DFT results

We ran HSE06 on tetragonal TiNb₂WCo₂ [I4mm] (remark: doubtful: it includes the strain energy of another functional's geometry) and found that its energy of mixing from Ti3WCo2 and Nb3WCo2 in the P4/mmm structure is 287.2 meV/atom.